DFT results

NiO4Ta (space group P2/c)
functional: r²SCAN+U
elastic constant (C44): 75.0 GPa
elastic constant (C55): 103 GPa
elastic constant (C66): 69.7 GPa
elastic constant (C15): 2.5 GPa
elastic constant (C25): -25.9 GPa
elastic constant (C35): -20.3 GPa

Ga5Ti2Zr (space group I4/mmm)
functional: DFT-r2SCAN
elastic constant (C11): 199 GPa
elastic constant (C12): 80.3 GPa
elastic constant (C13): 68.9 GPa
elastic constant (C33): 214 GPa
elastic constant (C44): 90.0 GPa
elastic constant (C66): 82.2 GPa

Ba2Pd4AuGa3 (space group P-4m2)
functional: DFT-r2SCAN
elastic constant (C11): 104 GPa
elastic constant (C12): 56.9 GPa
elastic constant (C13): 73.4 GPa
elastic constant (C33): 112 GPa
elastic constant (C44): 20.3 GPa
elastic constant (C66): 9.3 GPa

AuCuSSe3 (space group P21/m)
functional: DFT-r2SCAN
elastic constant (C46): 5.3 GPa

Zr2TiC2 (space group C2/m)
functional: DFT-r2SCAN
elastic constant (C46): 4.5 GPa

C3NbZr2 (space group Pnma)
functional: DFT-r2SCAN
elastic constant (C11): 506 GPa
elastic constant (C12): 116 GPa
elastic constant (C13): 147 GPa
elastic constant (C22): 537 GPa
elastic constant (C23): 115 GPa
elastic constant (C33): 510 GPa

Sm2Si2O7 (space group P-1)
functional: DFT-r2SCAN
elastic constant (C44): 62.6 GPa
elastic constant (C55): 41.2 GPa
elastic constant (C66): 25.2 GPa
elastic constant (C14): 2.4 GPa
elastic constant (C15): 24.3 GPa
elastic constant (C16): 7.5 GPa

Al2MgPt2 (space group Pmmn)
functional: DFT-r2SCAN
elastic constant (C44): 59.8 GPa
elastic constant (C55): 53.9 GPa
elastic constant (C66): 12.8 GPa

Rh4SbSi3 (space group Pm)
functional: DFT-r2SCAN
elastic constant (C46): -0.7 GPa

Ba2Li2Se5Th (space group C2/m)
functional: r²SCAN+rVV10
elastic constant (C46): 4.8 GPa

C2H3KN8O2 (space group P-1)
functional: r²SCAN+rVV10
elastic constant (C44): 9.3 GPa
elastic constant (C55): 17.2 GPa
elastic constant (C66): 22.4 GPa
elastic constant (C14): -0.3 GPa
elastic constant (C15): 3.4 GPa
elastic constant (C16): -12.9 GPa

B2FeTa2 (space group P4/mbm)
functional: DFT-r2SCAN
elastic constant (C11): 456 GPa
elastic constant (C12): 143 GPa
elastic constant (C13): 204 GPa
elastic constant (C33): 447 GPa
elastic constant (C44): 242 GPa
elastic constant (C66): 198 GPa

GdPtGe2 (space group Immm)
functional: DFT-r2SCAN
elastic constant (C44): 72.9 GPa
elastic constant (C55): 43.1 GPa
elastic constant (C66): 60.0 GPa

CoInNbS3 (space group P21/m)
functional: DFT-r2SCAN
elastic constant (C44): 34.9 GPa
elastic constant (C55): 24.4 GPa
elastic constant (C66): 15.2 GPa
elastic constant (C15): 8.7 GPa
elastic constant (C25): 3.4 GPa
elastic constant (C35): 29.7 GPa

Cd2O3Zn (space group Imm2)
functional: DFT-r2SCAN
elastic constant (C11): 155 GPa
elastic constant (C12): 81.2 GPa
elastic constant (C13): 108 GPa
elastic constant (C22): 170 GPa
elastic constant (C23): 119 GPa
elastic constant (C33): 135 GPa

FeMo2S4 (space group C2/c)
functional: DFT-r2SCAN
elastic constant (C11): 208 GPa
elastic constant (C12): 58.3 GPa
elastic constant (C13): 60.2 GPa
elastic constant (C22): 227 GPa
elastic constant (C23): 58.2 GPa
elastic constant (C33): 140 GPa

C3N3RuSr3 (space group P63/m)
functional: DFT-r2SCAN
elastic constant (C11): 92.8 GPa
elastic constant (C12): 74.8 GPa
elastic constant (C13): 24.5 GPa
elastic constant (C33): 126 GPa
elastic constant (C44): 13.3 GPa

SrAl2Te2Se2 (space group Cccm)
functional: r²SCAN+rVV10
elastic constant (C44): 4.4 GPa
elastic constant (C55): 13.2 GPa
elastic constant (C66): 24.5 GPa

C18H4CuF10N2O4 (space group P-1)
functional: r²SCAN+rVV10
elastic constant (C11): 19.6 GPa
elastic constant (C12): 12.9 GPa
elastic constant (C13): 14.4 GPa
elastic constant (C22): 46.3 GPa
elastic constant (C23): 10.9 GPa
elastic constant (C33): 27.4 GPa

Cu2Ni (space group C2/m)
functional: DFT-r2SCAN
elastic constant (C11): 280 GPa
elastic constant (C12): 117 GPa
elastic constant (C13): 140 GPa
elastic constant (C22): 282 GPa
elastic constant (C23): 147 GPa
elastic constant (C33): 259 GPa

CsS4TlW (space group P21/m)
functional: r²SCAN+rVV10
elastic constant (C46): 0.7 GPa

BaLaNbNiO6 (space group P1)
functional: r²SCAN+U
elastic constant (C11): 237 GPa
elastic constant (C12): 86.9 GPa
elastic constant (C13): 119 GPa
elastic constant (C22): 236 GPa
elastic constant (C23): 119 GPa
elastic constant (C33): 251 GPa

CaSn2O4 (space group Imma)
functional: DFT-r2SCAN
elastic constant (C11): 206 GPa
elastic constant (C12): 50.0 GPa
elastic constant (C13): 38.0 GPa
elastic constant (C22): 122 GPa
elastic constant (C23): 49.7 GPa
elastic constant (C33): 109 GPa

CuGaPPd4 (space group P4/mmm)
functional: DFT-r2SCAN
elastic constant (C11): 228 GPa
elastic constant (C12): 155 GPa
elastic constant (C13): 144 GPa
elastic constant (C33): 220 GPa
elastic constant (C44): 51.6 GPa
elastic constant (C66): 71.8 GPa

C6H5N2Cl (space group P-1)
functional: r²SCAN+rVV10
elastic constant (C44): 6.5 GPa
elastic constant (C55): 7.3 GPa
elastic constant (C66): 5.8 GPa
elastic constant (C14): 1.1 GPa
elastic constant (C15): 4.4 GPa
elastic constant (C16): -4.9 GPa

Ca2Ga3Al (space group Cm)
functional: DFT-r2SCAN
elastic constant (C11): 109 GPa
elastic constant (C12): 31.2 GPa
elastic constant (C13): 24.2 GPa
elastic constant (C22): 107 GPa
elastic constant (C23): 38.0 GPa
elastic constant (C33): 103 GPa

barium tetrafluoroborate (Ba(BF4)2) (space group C2/m)
functional: DFT-r2SCAN
elastic constant (C11): 101 GPa
elastic constant (C12): 23.8 GPa
elastic constant (C13): 29.0 GPa
elastic constant (C22): 89.1 GPa
elastic constant (C23): 27.6 GPa
elastic constant (C33): 59.2 GPa

CGeLaMn2 (space group Cmcm)
functional: DFT-r2SCAN
elastic constant (C11): 165 GPa
elastic constant (C12): 42.8 GPa
elastic constant (C13): 73.6 GPa
elastic constant (C22): 162 GPa
elastic constant (C23): 29.7 GPa
elastic constant (C33): 172 GPa

C2S3SeY6 (space group C2/m)
functional: DFT-r2SCAN
elastic constant (C46): -8.8 GPa

diphosphorus trisulfide (P2S3) (space group P21/c)
functional: r²SCAN+rVV10
elastic constant (C46): 1.7 GPa

Sm4O4Se3 (space group Amm2)
functional: DFT-r2SCAN
elastic constant (C44): 50.0 GPa
elastic constant (C55): 8.1 GPa
elastic constant (C66): 55.6 GPa

AgCr2O7Sc (space group C2)
functional: r²SCAN+U
elastic constant (C46): 15.1 GPa